Simulation summary

PbSiGe₂ (space group #115) by vdW-DF-cx → average DOS within approximately ±0.4 eV of the Fermi level 0.112 states/eV per atom
ScInAl₂O₆ (space group #146) by GGA-PBEsol → electron effective mass 0.41 m_e
HfZrSe₃Te (space group #6) by PBE+D3(BJ) → a 6.260 Å, unit cell dimension b 3.762 Å, lattice parameter c 6.517 Å, D_calc 6.861 g/cc, avg. NN distance rNN 2.701 Å, β angle of the conventional unit cell 90.30 °
Al2PAs (space group R3m), (11-20) surface, 5.9 Å film by GGA-PBEsol → surface energy σ 0.94 J m-2
rock salt strontium selenide(110) slab (space group #225), 19.7 Å film by PET-OMat-S (machine-learned potential) → surface energy σ 0.70 J m-2
Cd₃SSeTe (space group #156) by MS2 (remark: doubtful: it includes the strain energy of another functional's geometry) → formation energy from the elements -0.51 eV atom⁻¹
MgBeO₂(11-20) slab (space group #156), 7.5 Å film by DFT-LDA → VBM depth below vacuum 5.64 eV
Ga3AlAs2Sb2 (space group P3m1), (11-20) surface, 8.4 Å film by GGA-PBE → E_vac − E_CBM 3.91 eV